calcium gold phosphide (CaAuP) in P6₃/mmc was studied in isotropic Eliashberg theory in PBEsol, where its isotropic Migdal–Eliashberg critical temperature equals 0.0 K.

NiAs-type AsTi was studied in isotropic Eliashberg theory in PBEsol, where its isotropic Migdal–Eliashberg critical temperature equals 0.0 K.

ordered Hf₀.₅Ti₁.₅Al in P6̄m2 was studied in isotropic Eliashberg theory in PBEsol, where its isotropic Migdal–Eliashberg critical temperature equals 1.1 K.

intermetallic NaCaAl₄ in F4̄3m was studied in isotropic Eliashberg theory in PBEsol, where its isotropic Migdal–Eliashberg critical temperature equals 4.6 K.